First-principles data

Ru self-diffusion along the coincidence interface of Ru(0001) with N-terminated wurtzite AlN(000-1), 4:3 heterointerface supercell, azimuthal angle 30°, misfit strain of 0.5% and 0.5% accommodated in AlN | RPBE (remark: the same calculation in r2SCAN missed its lab check; an idealized interface) | migration barrier of the Ru vacancy (along [2-1-10]) 1.82 eV | migration barrier of the Ru vacancy (along [01-10]) 1.82 eV | migration barrier of the Ru self-interstitial (along [2-1-10]) 0.54 eV | migration barrier of the Ru self-interstitial (along [01-10]) 0.54 eV